DFT results

r²SCAN run on skutterudite Ru₄LaP₁₂, -0.8% isotropic strain within the (111) plane finished: N(E) within ~0.4 eV of EF = 0.200 states/eV per atom, E_strained − E_unstrained = 2.341 meV per atom, mean in-plane normal stress in the tension-positive convention = -2.985 GPa
r²SCAN+rVV10 run on monoclinic intermetallic Ni₇AuIn₄ in P2/m finished: N(E) within ~0.4 eV of EF = 0.669 states/eV per atom
r²SCAN run on monoclinic SiMo₄Ge₇ in Pm, +4.5% isotropic strain within the (001) plane finished: N(E) within ~0.4 eV of EF = 0.156 states/eV per atom, E_strained − E_unstrained = 61.92 meV per atom, mean in-plane normal stress in the tension-positive convention = 13.21 GPa
TPSS run on orthorhombic niobium tungsten silicide (NbW₃Si₈) in Cmmm (remark: doubtful: the k-mesh, or the interpolation on it, may be too coarse) finished: N(E) within ~0.4 eV of EF = 0.233 states/eV per atom
r²SCAN run on monoclinic titanium niobium nitride (Ti₅Nb₂N₇) in C2/m finished: N(E) within ~0.4 eV of EF = 0.395 states/eV per atom
PBE run on tetragonal intermetallic Ir₅Sn₇ in I4mm (remark: doubtful) finished: N(E) within ~0.4 eV of EF = 0.370 states/eV per atom
RPBE run on monoclinic zirconium titanium platinum silicide (Zr₂Ti₂Pt₃Si₅) in C2, fixed Zr₂Ti₂Ge₃Si₅ cell finished: N(E) within ~0.4 eV of EF = 0.679 states/eV per atom
PBE run on Ta8N5 in Cmmm finished: N(E) within ~0.4 eV of EF = 0.470 states/eV per atom
TPSS run on tetragonal thallium selenide (TlSe) in I4/mcm (remark: doubtful) finished: N(E) within ~0.4 eV of EF = 0.239 states/eV per atom
r²SCAN+D3(BJ) run on monoclinic Si₂GeSb₄ in P2₁/m finished: N(E) within ~0.4 eV of EF = 0.303 states/eV per atom
r²SCAN+D3(BJ) run on trigonal Ga₅SbSe₂Te₇ in P3m1 finished: N(E) within ~0.4 eV of EF = 0.323 states/eV per atom
WC run on Nb2C in Pnma, +1.6% uniaxial strain along [010], other dimensions held finished: N(E) within ~0.4 eV of EF = 0.478 states/eV per atom
LDA run on Mn3S2Se in I-4m2, no spin finished: N(E) within ~0.4 eV of EF = 1.198 states/eV per atom
RPBE run on mu-Co₆Nb₇, +3% isotropic strain within the (0001) plane finished: N(E) within ~0.4 eV of EF = 1.137 states/eV per atom
r²SCAN run on orthorhombic tantalum vanadium sulfide (Ta₃VS₁₀) in Pmm2, at 4 GPa finished: N(E) within ~0.4 eV of EF = 0.392 states/eV per atom
LDA run on NiAg11Sn3Sb in Pm finished: N(E) within ~0.4 eV of EF = 0.314 states/eV per atom
r²SCAN run on Mn4Hg3Pd in Im-3m (remark: doubtful: the average over energy may be far from the value at the Fermi level itself, and can even change the other way) finished: N(E) within ~0.4 eV of EF = 0.507 states/eV per atom
PBE run on orthorhombic cobalt tin silicide (Co₂SnSi) in Imm2, -3% biaxial strain parallel to (100), zero out-of-plane strain finished: N(E) within ~0.4 eV of EF = 0.593 states/eV per atom, mean in-plane normal stress in the tension-positive convention = -12.72 GPa
GFN1-xTB (tight binding) run on trigonal Mo₃NbS₆Se₂ in P3m1 finished: N(E) within ~0.4 eV of EF = 0.258 states/eV per atom
GFN1-xTB (tight binding) run on trigonal tin silicide (SnSi₁₁) in P3m1, -0.75% isotropic strain within the (0001) plane finished: N(E) within ~0.4 eV of EF = 0.111 states/eV per atom, E_strained − E_unstrained = 1.482 meV per atom, mean in-plane normal stress in the tension-positive convention = -1.245 GPa
PBEsol run on hexagonal tantalum niobium vanadium nitride (Ta₂NbV₃N₆) in P-6, +2% isotropic strain within the (0001) plane (remark: doubtful: the average over energy may be far from the value at the Fermi level itself, and can even change the other way) finished: N(E) within ~0.4 eV of EF = 0.239 states/eV per atom
PBEsol run on orthorhombic hafnium zirconium tantalum oxide (Hf₂ZrTaO₈) in Amm2 (remark: doubtful) finished: N(E) within ~0.4 eV of EF = 0.325 states/eV per atom
rev-vdW-DF2 run on tetragonal niobium silicide (Nb₅Si₃) in I4/mcm finished: N(E) within ~0.4 eV of EF = 0.429 states/eV per atom
r²SCAN+SOC run on Hf2Zr3VN6 in C2, +1.5% uniaxial strain along [010] finished: N(E) within ~0.4 eV of EF = 0.358 states/eV per atom
PBEsol run on Au3Bi2PS6 in P-3m1 (remark: doubtful) finished: N(E) within ~0.4 eV of EF = 0.265 states/eV per atom
PBEsol run on monoclinic intermetallic FeCoPtNi in Pm, under uniaxial strain of -2.25% in the [100] direction, other dimensions fixed finished: N(E) within ~0.4 eV of EF = 1.080 states/eV per atom, electron spin polarization in an energy window around EF = -36.33 %, max. atomic spin moment ms = 2.729 μ_B
PBE run on monoclinic vanadium tantalum titanium carbide (V₂TaTiC₄) in P2/c, -1.5% isotropic strain within the (100) plane finished: N(E) within ~0.4 eV of EF = 0.407 states/eV per atom, mean in-plane normal stress in the tension-positive convention = -9.616 GPa
r²SCAN run on monoclinic molybdenum tungsten oxide (MoWO₄) in Pc finished: N(E) within ~0.4 eV of EF = 0.298 states/eV per atom
PBE run on monoclinic hafnium zirconium nitride (HfZrN₂) in C2/m finished: N(E) within ~0.4 eV of EF = 0.305 states/eV per atom, total-energy difference E − E(ordered C2/m) = -4.496 meV per atom
PW91 run on tetragonal titanium tantalum niobium nitride (TiTaNb₅N₇) in I4mm finished: N(E) within ~0.4 eV of EF = 0.452 states/eV per atom
r²SCAN run on tetragonal indium lithium oxide (InLiO) in P-42m finished: N(E) within ~0.4 eV of EF = 0.267 states/eV per atom
TPSS run on orthorhombic hafnium tantalum silicide (HfTaSi) in Pnma, fixed HfMoSi cell finished: N(E) within ~0.4 eV of EF = 0.486 states/eV per atom